Calculated properties

We ran DFT-PBEsol on the (100) surface of Ca2Pt2Sn (Immm) (4.4 Å film) and found that its γ_surf is 1.00 J m⁻².
When a (001)-oriented surface of NaSO₂ (P2/c, no. 13) (t_film = 11.5 Å) is calculated with DFT-r2SCAN (remark: doubtful: it includes the strain energy of another functional's geometry), the γ_surf is 0.52 J m⁻².
We ran SevenNet-l3i5 (machine-learned potential) on a (001)-oriented surface of SnMgGe₂O₆ (C2/c, no. 15) (t_film = 5.4 Å) and found that its γ_surf is 0.51 J m⁻².
We ran DFT-HSE06 on a (010)-oriented surface of TiScN (Pnma, no. 62) (t_film = 9.4 Å) (remark: doubtful: it includes the strain energy of another functional's geometry) and found that its γ_surf is 2.08 J m⁻².
When a (100)-oriented surface of CuAgCo₂ (I4/mmm, no. 139) (t_film = 5.3 Å) is calculated with DFT-PBEsol, the γ_surf is 1.93 J m⁻².
When the (100) surface of Co2Pd2Ni5 (C2/m) (5.1 Å film) is calculated with DFT-r2SCAN, the γ_surf is 2.49 J m⁻².
We ran DFT-PBEsol on a (101̄0)-oriented surface of Au₅Ba (P6/mmm, no. 191) (t_film = 4.0 Å) and found that its γ_surf is 1.12 J m⁻².
We ran DFT-r2SCAN on a (100)-oriented surface of beta-MoGe₂ (t_film = 9.9 Å) and found that its γ_surf is 2.09 J m⁻².
When the (100) surface of Cd3Hg2S4Se (I-4m2) (4.2 Å film) is calculated with r²SCAN+D3(BJ) (remark: doubtful: it includes the strain energy of another functional's geometry), the γ_surf is 0.40 J m⁻².
When the (010) surface of GdRu2B2 (Fddd) (6.7 Å film) is calculated with PBEsol+SOC, the γ_surf is 2.26 J m⁻².
When a (110)-oriented surface of Zr₂ScMg (Pmm2, no. 25) (t_film = 7.7 Å) is calculated with DFT-HSE06 (remark: doubtful: it includes the strain energy of another functional's geometry), the γ_surf is 1.46 J m⁻².
When a (112̄0)-oriented surface of Bi₂CuCs₅ (R3̄m, no. 166) (t_film = 16.1 Å) is calculated with MACE-MPA-0 (machine-learned potential), the γ_surf is 0.15 J m⁻².
When a (100)-oriented surface of MoYO₃ (Pnma, no. 62) (t_film = 11.8 Å) is calculated with DFT-HSE06 (remark: not the ground state), the γ_surf is 1.46 J m⁻².
We ran DFT-PBEsol on a (100)-oriented surface of InCuTe₂ (Pmn2₁, no. 31) (t_film = 8.8 Å) and found that its γ_surf is 0.32 J m⁻².
We ran DFT-r2SCAN on a (010)-oriented surface of Zn₃MgSeTe₃ (Cm, no. 8) (t_film = 8.5 Å) and found that its γ_surf is 0.27 J m⁻².
When the (110) surface of SrCaAuAg (F-43m) (7.9 Å film) is calculated with DFT-PBEsol, the γ_surf is 0.61 J m⁻².